Computed values

O vacancy with 2 added F atoms near the amorphous SiO₂/amorphous InGaZnO₄ interface (in the amorphous InGaZnO₄, 3.3 Å away from interface 1) was studied in r²SCAN (remark: one site in one model; includes a wider rearrangement of the stack; a lower structure may be missing; not checked against measurements), where its E_b (positive = bound) vs. 2 isolated interstitial F atoms 5.1 Å into a-InGaZnO₄, E_F at the VBM of a-InGaZnO₄ equals 1.83 eV.